DFT results

compound, functional, remark, result
hexagonal TaB2 (10-12)/face-centered cubic Pd (100) interface, r2SCAN+rVV10, -, work of interfacial separation 4.72 J m⁻²; shortest interfacial contact distance 2.11 Å; work function of TaB2 minus that of Pd -1.05 eV
Sb (0001) bonded to MgF2 (100) (rutile structure), r2SCAN+rVV10, this method failed a lab check: a work of adhesion's change between two substrates, work of separation (WoS) 0.160 J m⁻²; metal–substrate work of adhesion W_a (not exceeding 2σ_metal) 0.162 J m⁻²; equilibrium wetting angle θ_eq 118 degrees
cubic HfN (100)/orthorhombic AuSn4 (010) interface, r2SCAN+rVV10, -, work of interfacial separation 1.51 J m⁻²; shortest interfacial contact distance 2.46 Å; work function of HfN minus that of AuSn4 -2.15 eV
rhombohedral SnSb2Te4 (0001)/high-temperature hexagonal BaAl2O4 (0001), r2SCAN+rVV10 with HSE06 band edges, -, valence-band edge of SnSb2Te4 above that of BaAl2O4 1.61 eV; conduction-band edge of SnSb2Te4 above that of BaAl2O4 -3.80 eV
tetragonal Nb5Se4 (100) on top of cubic InP (110), r2SCAN+rVV10 with HSE06 band edges, this method failed a lab check: a barrier's change between two metals on one substrate, Schottky barrier Φ_n 0.371 eV; Schottky barrier Φ_p 1.01 eV
Gd3Si5 on InP(001), r2SCAN with HSE06 band edges, this method failed a lab check: a barrier's change between two contacts on one III–V crystal; this method failed a lab check: a barrier's change between two nitrides or other such compounds on Si or Ge; 4f levels left out, Schottky barrier Φ_n 0.211 eV; Schottky barrier Φ_p 1.13 eV
CsCl-type YAg (100)/orthorhombic Si2CN4 (100) interface, r2SCAN+rVV10, this method failed a lab check: work of separation, work of interfacial separation 2.20 J m⁻²
rhombohedral SrSn2As2 (0001)/orthorhombic Nb3B4 (101) interface, r2SCAN+rVV10, -, work of interfacial separation 1.81 J m⁻²; shortest interfacial contact distance 2.28 Å; work function of SrSn2As2 minus that of Nb3B4 -0.330 eV
"cubic PbS (100)/hexagonal Li3P (0001) interface, fit 4", r2SCAN+rVV10, -, work of interfacial separation 0.592 J m⁻²; shortest interfacial contact distance 2.37 Å; interface dipole (ID) 1.17 eV
monoclinic Al2O3 (100)/cubic SrTiO3 (100) interface, r2SCAN+rVV10, -, work of interfacial separation 1.85 J m⁻²; shortest interfacial contact distance 1.97 Å; interface dipole (ID) 0.642 eV
"3C-Ag (100) on top of trigonal La2O2Se (0001), fit 3", r2SCAN+rVV10 with HSE06 band edges, this method failed a lab check: a barrier's change between two metals on one substrate, Schottky barrier Φ_n 1.69 eV; Schottky barrier Φ_p 1.57 eV
"antiferroelectric PbZrO3 (011)/orthorhombic Sr3As4 (010) interface, fit 2", r2SCAN+rVV10, -, work of interfacial separation 1.17 J m⁻²; shortest interfacial contact distance 2.43 Å; interface dipole (ID) 0.494 eV
hexagonal CuS (0001)/orthorhombic TiSi (001) interface, r2SCAN+rVV10, -, work of interfacial separation 2.50 J m⁻²; shortest interfacial contact distance 2.26 Å
Pb (111) bonded to GeO2 (110) (rutile structure), r2SCAN+rVV10 with HSE06 band edges, -, Schottky barrier Φ_n -0.105 eV
BiTa deposited on amorphous HfO2, r2SCAN, a learned potential made the glass, work function of the separated electrode 4.07 eV; work of separation W_sep without relaxation 0.336 J m⁻²
CdTe (110) covered by Ir, r2SCAN, -, specific interface energy γ_i 1.54 J m⁻²